Q: What does r²SCAN give for PtBiTe [Pmn21] (+0.8% uniaxial strain along [001])?
A: The lattice parameter a is 4.245 Å, the lattice parameter b is 5.540 Å, the unit-cell parameter c is 6.758 Å, the ρ_calc is 11.11 g/cm3, the average nearest-neighbor distance ⟨d_NN⟩ is 2.753 Å and the shortest Pt–X distance (X in the first shell) is 2.734 Å.
Measurements on unstrained PtBiTe (maslovite, Pa-3) find a density of 11.81 g/cm³ (calculated from X-ray cell).

Q: What does r²SCAN give for B2NP [I-42d] (-2.4% biaxial strain in the (001) plane)?
A: The lattice parameter a is 4.017 Å, the unit-cell parameter c is 8.215 Å, the ρ_calc is 3.338 g/cm3, the average nearest-neighbor distance ⟨d_NN⟩ is 1.694 Å, the shortest N–X distance (X in the first shell) is 1.625 Å and the largest N–ligand distance in the first coordination shell is 1.625 Å.

Task: estimate the r²SCAN result for Ca3Cu2O5 [Immm].
Answer: lattice parameter a 3.215 Å, lattice parameter b 3.800 Å, unit-cell parameter c 19.79 Å, ρ_calc 4.497 g/cm3, average nearest-neighbor distance ⟨d_NN⟩ 2.051 Å and average distance from Cu to its 4 nearest neighbors 1.916 Å

Task: estimate the r²SCAN result for InGa3AsSb3 [Cm].
Answer: lattice parameter a 6.274 Å, lattice parameter b 5.477 Å, unit-cell parameter c 10.90 Å, ρ_calc 6.775 g/cm3, average nearest-neighbor distance ⟨d_NN⟩ 2.771 Å and ∠(a, c) of the conventional cell 91.05 deg

Task: estimate the r²SCAN result for NbRh [P2/m] (at 6 GPa).
Answer: lattice parameter a 4.825 Å, lattice parameter b 2.815 Å, unit-cell parameter c 6.959 Å, ρ_calc 10.63 g/cm3, average nearest-neighbor distance ⟨d_NN⟩ 2.720 Å and shortest Rh–X distance (X in the first shell) 2.712 Å

Task: estimate the r²SCAN result for Ta2VFeCo2 [C2/m].
Answer: lattice parameter a 8.062 Å, lattice parameter b 4.877 Å, unit-cell parameter c 4.679 Å, ρ_calc 12.55 g/cm3, average nearest-neighbor distance ⟨d_NN⟩ 2.472 Å and ∠(a, c) of the conventional cell 122.5 deg

Q: What does r²SCAN give for SnGe [F-43m] (at 1 GPa)?
A: The lattice parameter a is 6.092 Å, the ρ_calc is 5.622 g/cm3, the average nearest-neighbor distance ⟨d_NN⟩ is 2.638 Å, the shortest Sn–X distance (X in the first shell) is 2.638 Å, the largest Sn–ligand distance in the first coordination shell is 2.638 Å and the relative change in volume ΔV/V_0 is -1.723 %.

Task: estimate the r2SCAN+D3(BJ) result for TiMoS3Se [P3m1].
Answer: lattice parameter a 3.280 Å, unit-cell parameter c 12.29 Å, ρ_calc 4.626 g/cm3 and average nearest-neighbor distance ⟨d_NN⟩ 2.435 Å

Task: estimate the r²SCAN result for YRhIn2 [Cmcm] (+0.8% biaxial strain in the (100) plane).
Answer: lattice parameter a 4.339 Å, lattice parameter b 10.26 Å, unit-cell parameter c 7.827 Å, ρ_calc 8.037 g/cm3, average nearest-neighbor distance ⟨d_NN⟩ 2.795 Å and shortest Y–X distance (X in the first shell) 2.915 Å

Task: estimate the rVV10 result for iodine monobromide [P21/c] (at 3 GPa).
Answer: lattice parameter a 11.63 Å, lattice parameter b 4.032 Å, unit-cell parameter c 12.71 Å, ρ_calc 5.382 g/cm3, average nearest-neighbor distance ⟨d_NN⟩ 2.699 Å and shortest I–X distance (X in the first shell) 2.627 Å
When IBr (Cmc21) at ambient pressure is measured, the density is 4.4157 g/cm³ (273 K).

Q: What does r²SCAN give for Rb2CdZnSb2 [P-6m2]?
A: The lattice parameter a is 4.718 Å, the unit-cell parameter c is 11.14 Å, the ρ_calc is 4.582 g/cm3 and the average nearest-neighbor distance ⟨d_NN⟩ is 3.110 Å.

Task: estimate the r²SCAN result for LaO2 [Immm].
Answer: lattice parameter a 3.734 Å, lattice parameter b 4.409 Å, unit-cell parameter c 11.99 Å, ρ_calc 5.750 g/cm3, average nearest-neighbor distance ⟨d_NN⟩ 2.079 Å and shortest interatomic distance involving La 2.366 Å

Q: What does HSE06+D3 give for CFC-13 [Cmc21] (at 2 GPa)?
A: The lattice parameter a is 6.813 Å, the lattice parameter b is 9.217 Å, the unit-cell parameter c is 4.519 Å, the ρ_calc is 2.445 g/cm3, the average nearest-neighbor distance ⟨d_NN⟩ is 1.411 Å and the shortest F–X distance (X in the first shell) is 1.332 Å.

Task: estimate the r²SCAN result for MoPtNi2 [I-4m2].
Answer: lattice parameter a 3.643 Å, unit-cell parameter c 7.731 Å, ρ_calc 13.22 g/cm3, average nearest-neighbor distance ⟨d_NN⟩ 2.576 Å and shortest interatomic distance involving Pt 2.576 Å

Q: What does r2SCAN+D3(BJ) give for HfZrTiSe6 [P312]?
A: The lattice parameter a is 6.407 Å, the unit-cell parameter c is 6.137 Å, the ρ_calc is 6.023 g/cm3, the average nearest-neighbor distance ⟨d_NN⟩ is 2.598 Å, the shortest Ti–X distance (X in the first shell) is 2.579 Å and the largest Ti–ligand distance in the first coordination shell is 2.579 Å.

Q: What does r²SCAN give for Ti3VAl2N2 [P3m1]?
A: The lattice parameter a is 2.942 Å, the unit-cell parameter c is 13.50 Å, the ρ_calc is 4.535 g/cm3 and the average nearest-neighbor distance ⟨d_NN⟩ is 2.232 Å.

Task: estimate the rVV10 result for ZrSnS2Te2 [P3m1] (-1.5% uniaxial strain along [11-20]).
Answer: lattice parameter a 3.912 Å, unit-cell parameter c 12.76 Å, ρ_calc 5.247 g/cm3, average nearest-neighbor distance ⟨d_NN⟩ 2.734 Å, shortest Sn–X distance (X in the first shell) 2.664 Å and largest Sn–ligand distance in the first coordination shell 2.976 Å

Task: estimate the r²SCAN result for SrHg2In2 [I4/mmm].
Answer: lattice parameter a 4.588 Å, unit-cell parameter c 12.90 Å, ρ_calc 8.784 g/cm3 and average nearest-neighbor distance ⟨d_NN⟩ 2.994 Å

Q: What does r²SCAN give for Cd2Zn5S5Te2 [R3m]?
A: The lattice parameter a is 4.058 Å, the unit-cell parameter c is 69.82 Å, the ρ_calc is 4.839 g/cm3 and the average nearest-neighbor distance ⟨d_NN⟩ is 2.430 Å.

Q: What does HSE06 give for AuCuSc2O4 [P-6m2] (at 4 GPa)?
A: The lattice parameter a is 3.198 Å, the unit-cell parameter c is 11.70 Å, the ρ_calc is 6.643 g/cm3, the average nearest-neighbor distance ⟨d_NN⟩ is 1.966 Å and the mean distance between the scandium site and the 6 closest atoms is 2.100 Å.

Task: estimate the r²SCAN result for Pd2InF8 [C2/m].
Answer: lattice parameter a 9.019 Å, lattice parameter b 6.861 Å, unit-cell parameter c 4.929 Å, ρ_calc 5.304 g/cm3, average nearest-neighbor distance ⟨d_NN⟩ 1.970 Å and ∠(a, c) of the conventional cell 100.0 deg

Q: What does r²SCAN give for Cs2AgAuTe2 [P-6m2] (-1% uniaxial strain along [0001])?
A: The lattice parameter a is 4.803 Å, the unit-cell parameter c is 11.13 Å, the ρ_calc is 6.168 g/cm3, the average nearest-neighbor distance ⟨d_NN⟩ is 3.157 Å, the shortest Te–X distance (X in the first shell) is 2.773 Å and the largest Te–ligand distance in the first coordination shell is 2.773 Å.

Q: What does r²SCAN give for zinc-blende beryllium sulfide [F-43m] (+1% biaxial strain in the (111) plane)?
A: The lattice parameter a is 4.899 Å, the ρ_calc is 2.320 g/cm3, the average nearest-neighbor distance ⟨d_NN⟩ is 2.109 Å, the shortest Be–X distance (X in the first shell) is 2.109 Å, the largest Be–ligand distance in the first coordination shell is 2.126 Å and the lattice strain Δd/d_0 of the (111) planes is -0.368 %.
In experiments on unstrained BeS (ZnS type, F-43m), the density is 2.36 g/cm³. In experiments on unstrained BeS (sphalerite, F-43m), a = 4.865 Å (298 K).

Task: estimate the r²SCAN result for tricalcium tungstate [C2/m] (-3% uniaxial strain along [100]).
Answer: lattice parameter a 9.424 Å, lattice parameter b 5.723 Å, unit-cell parameter c 5.645 Å, ρ_calc 5.166 g/cm3, average nearest-neighbor distance ⟨d_NN⟩ 2.035 Å and shortest O–X distance (X in the first shell) 1.917 Å